Calculated properties

Q: What does MS-PBEl give for ordered Pt3Si0.25Ge0.75 (space group No. 8) (remark: doubtful: it includes the strain energy of another functional's geometry)?
A: The E_mix (ref. Pt3Si and Pt3Ge, both C2/m) is 2.881 meV per atom.